Compound  System  Method  Remark  Result
β-Si3N4(0001) with 6.0 F and 6.0 NH per nm²  etch step (*N)2(*NH)SiF + CF4(g) → (*N)2SiF2 + *NH(CF3) (CF4 breaking the Si-N back bond (to *NH)), 1.50 nm² cell  r2SCAN+rVV10  charges from the smooth valence density  summed Bader partial charge of the atoms supplied by the gas (after reaction, before product desorption) -0.62 e
bare wurtzite ZnO(10-10)  reaction AlCl3 → AlCl2* + Cl* (dissociative adsorption), 1.34 nm² cell  r2SCAN+rVV10  charges from the smooth valence density  summed Bader charge of the atoms from the gas phase at the TS 0.27 e; total Bader charge of the incoming gas-phase atoms with the products adsorbed 0.29 e
pristine GaP(110)  reaction Te(C2H5)2(g) → TeC2H5* + C2H5* (dissociative adsorption; TeC2H5 goes to the Ga atom and C2H5 to the P atom) at two bonded surface atoms (bare Ga and bare P), 1.25 nm² cell  r2SCAN+rVV10  charges from the smooth valence density  summed Bader charge of the atoms from the gas phase at the TS 0.11 e; total Bader charge of the incoming gas-phase atoms with the products adsorbed -0.58 e
α-cristobalite SiO2(101) surface with 4.9 NH2 groups per nm²  etch step (*O)3SiF + HCl(g) → (*O)2SiClF + *OH (HCl breaking the Si-O back bond), 1.63 nm² cell  r2SCAN+rVV10  the surface is metastable, as it has a lower form; charges from the smooth valence density  sum of the Bader charges of the atoms from the gas phase at the TS -0.08 e; summed Bader partial charge of the atoms supplied by the gas (after reaction, before product desorption) -0.08 e